According to binary-encounter-Bethe (BEB) theory on G0W0 levels//ωB97X-D3(BJ), gaseous MgCl(SH) (name: chloro(sulfanyl)magnesium) (remark: not checked against measurements) has an electron energy at the ionization cross section maximum of 59 eV.